When a Cl atom (bonded to Mo; accepting 2 H bonds from O) of intact adsorbed MoO2Cl2 on HfO2(-111) (monoclinic, hydroxylated, 2.3 terminal OH + 2.3 bridging OH + 2.3 H2O per nm²) (coverage 0.76 per nm²) is calculated with r2SCAN on r2SCAN+rVV10 geometries (remark: a bond of the surface opens), the Bader charge of Cl (ground state) is -0.67 e, the Bader charge of Cl (with the core hole, counting its charge) is 0.02 e and the adsorbate's gain of Bader electrons with the core hole (which overstates the charge transfer) is 0.21.